{"formula": "Al7BN8", "sg": "Cm", "case": "Mo on B's site, an ordered alloy", "xc": "DFT-HSE06", "maximum stable charge state [e]": 3}
{"formula": "amorphous SiO2 with 4.1 OH per nm²", "case": "reaction Hthd → thd* + H* (by O-H scission, opening one of the surface's Si-O bonds; Hthd = 2,2,6,6-tetramethyl-3,5-heptanedione (enol)), 1.45 nm² cell", "xc": "r2SCAN+rVV10", "remark": "not checked against measurements; one patch of a glass that a learned potential made; the slab has a lower form", "reaction energy before product desorption, relative to the separated reactants, with the surface annealed [eV]": -0.61}
{"formula": "loss of one H atom from adsorbed CH3C to the Ir(211) surface, leaving CH2C* and H*", "xc": "harmonic transition-state theory on RPBE//rev-vdW-DF2", "log10 k_fwd (s⁻¹) at 200 °C": 6.0, "log10 k_fwd (s⁻¹) at 300 °C": 7.2, "log10 k_fwd (s⁻¹) at 400 °C": 8.0, "log10 kb (s⁻¹ per site, unit coverages) at 300 °C": 6.3}
{"formula": "polar orthorhombic (Pca21) Hf0.5Zr0.5O2 with Si on 6.25% of the cation sites", "case": "(001) film at -2% biaxial strain, one quasi-random Hf15Zr15Si2O64 cell, uniform polarization reversal with oxygen crossing the cation planes, through Pbcm", "xc": "DFT-PBEsol", "remark": "the same calculation in r2SCAN+rVV10 missed its lab check; real films switch at far lower fields", "Ec,int from the path's maximum slope, forward direction [MV/cm]": 18.0, "intrinsic coercive field from the maximum slope of the switching path, backward [MV/cm]": 17.5}
{"formula": "clean β-Si3N4(0001) surface", "case": "O atom (bonded to O, and to N of the surface) of intact adsorbed O2, coverage 0.67 per nm²", "xc": "r2SCAN on r2SCAN+rVV10 geometries", "remark": "the surface is metastable, as it has a lower form; at best metastable, as a reacted form is lower", "Bader effective charge of oxygen in the ground state [e]": -0.18}
{"formula": "Ta6Zn7", "sg": "R-3m", "xc": "RPBE//rev-vdW-DF2", "remark": "not checked against measurements", "harmonic formation enthalpy at 298 K [eV atom⁻¹]": -0.073}
{"formula": "reaction Al(CH3CH(CH2)CH3)(Cp)* → Al(CH3CH(CH2)CH3)* + (Cp)* on Al-terminated θ-CuAl2(001)", "xc": "optB88-vdW//rev-vdW-DF2", "remark": "the same calculation in rev-vdW-DF2 missed its lab check; a bond is so stretched that an adsorbate may be little more than its pieces; the path may not begin at the reactant's pose; no saddle was found on the path", "ΔE_max of the proposed path vs. adsorbed reactant [eV]": 0.00}
{"formula": "gas-phase ligand-exchange reaction ScCl3 + SiH2I2 → ScCl2I + SiH2ClI", "xc": "PBE0-D3(BJ)//ωB97X-D3(BJ)", "remark": "not checked against measurements", "ΔH of reaction at 298 K [kJ/mol]": -0.7}
{"formula": "Ru(Me-amd) adsorbed on Ru(10-15)", "case": "Me-amd: N,N'-dimethylacetamidinate", "xc": "r2SCAN+rVV10//rev-vdW-DF2", "remark": "the same calculation in rev-vdW-DF2 missed its lab check", "reaction energy to form it from solid ruthenium and gaseous CH4, NH3 and H2 [eV]": 2.82}
{"formula": "hydrogenated amorphous silicon nitride (SiN:H) with 20% H (modelled as Si44N62H26)", "case": "one Ar atom, at one cell's bottleneck, in a ring of 7 Si and 7 N atoms, centred 1.12 Å from the nearest atom of the undisturbed glass, closest contact Ar to H 2.01 Å", "xc": "transition-state theory on r2SCAN+rVV10", "remark": "not checked against measurements; the glass is a bond-switching model; uncertain by an order of magnitude or more; a real film may be far more permeable", "log10 of that cell's dilute-gas permeability in mol/(m s Pa) at 25 °C": -103.1, "log10 of that cell's dilute-gas permeability in mol/(m s Pa) at 200 °C": -70.3, "log10 of that cell's dilute-gas permeability in mol/(m s Pa) at 400 °C": -53.7}
{"formula": "amorphous Si2N2O with one added Ru atom", "case": "charge +2, mean over cells' lowest sites", "xc": "DFT-r2SCAN", "remark": "a learned potential made the glass; the guest binds to a flaw of the glass in some cells", "atoms-in-molecules (AIM) charge on Ru [e]": 0.87, "net spin moment [Bohr magnetons]": 0.7}
{"formula": "pristine Pt(111)", "case": "reaction Ru(tmm)(CO)3 → Ru(tmm)(CO)2* + CO* (Ru(tmm)(CO)3 = tricarbonyl(trimethylenemethane)ruthenium) at a full inhibitor layer of bis(dimethylamino)dimethylsilane (bound by SiMe2(NMe2)2 → SiC6H17N2* + ½ H2; 1.2 per nm²), 1.67 nm² cell, gas at 10 Pa", "xc": "transition-state theory on r2SCAN+rVV10", "remark": "not checked against measurements; with estimated vibrations", "activation energy for reaction out of the adsorbed state from the Arrhenius equation at 250 °C [eV]": 0.05, "log10 of the first-order pre-exponential factor for reaction of the adsorbed species in s⁻¹ at 250 °C": 13.1, "log10 of the rate constant from the adsorbed state in s⁻¹ at 250 °C": 12.6, "log10 of the backward rate constant (s⁻¹) at 250 °C": 3.1, "decadic logarithm of the reaction probability per incident molecule at 250 °C": 0.0}
{"formula": "GaN", "case": "N interstitial, net spin 1 μB at charge 0 and 0 μB at charge -1", "xc": "HISS", "remark": "such values missed their lab check", "free-to-bound emission linewidth at 0 K (hole capture in charge state -1) [eV]": 0.48}
{"formula": "monoclinic HfO2", "case": "Ru dopant on a Hf site, net spin 1 μB at charge -3 and 0 μB at charge -4, in a metastable form at charge -3", "xc": "DFT-r2SCAN", "remark": "one charge is never the lowest (negative U); the host also self-traps holes; such energies were too low in their lab check", "vertical emission energy for radiative hole capture at charge state -4 [eV]": 2.32}
{"formula": "the reaction cyclo[C(CHCH3)CHCHCHCH]* → cyclo[C(CHCH2)CHCHCHCH]* + H* on Al/Ir-terminated IrAl(110)", "xc": "harmonic transition-state theory on optB88-vdW//rev-vdW-DF2", "remark": "the same calculation in rev-vdW-DF2 missed its lab check on barriers", "log10 k_fwd (s⁻¹) at 200 °C": 5.7, "log10 k_fwd (s⁻¹) at 300 °C": 6.8, "log10 k_fwd (s⁻¹) at 400 °C": 7.6, "log10 kb (s⁻¹ per site, unit coverages) at 300 °C": 3.7, "log₁₀ of the surface reaction probability per collision from the gas phase at 300 °C": 0.0}
{"formula": "La-substituted GaN in the layered hexagonal phase, kept flat, with La at 8.33% cation-site occupancy", "case": "clamped to the wurtzite phase's (0001) plane at -3% biaxial strain, one quasi-random Ga44La4N48 cell", "xc": "DFT (LDA)", "remark": "the same calculation in HSE06 missed its lab check", "calculated energy band gap (counting any defect levels) [eV]": 1.15}